Simulation summary

crystal  case  functional  remark  O 1s XPS binding energy referred to the vacuum level of the surface before adsorption and calibrated to a single measured peak [eV]  ΔBE(O 1s) vs. the substrate peak [eV]
α-cristobalite SiO2(101) surface with 4.9 single silanol groups per nm²  O atom (in C3H8ClOSi; bonded to H and Si; accepting an H bond from O, donating an H bond to O) of the adsorbed product of the step O-Si(nPr)Cl2* + H2O → O-Si(nPr)Cl(OH)* + HCl (earlier: Si(nPr)Cl3 binds at O-H and loses Cl as HCl), coverage 0.61 per nm²  HSE06 ΔSCF on r2SCAN+rVV10 geometries  its lab check passed, but had no case like this; the product may have lower forms  538.25  0.29